Computed values

ZnAl2SnSb4 (space group I-4, No. 82) was studied in hybrid DFT (HSE06), where its calculated smallest valence-to-conduction band separation at the same k-point equals 1.00 eV and its calculated band-gap energy (incl. SOC) equals 0.59 eV.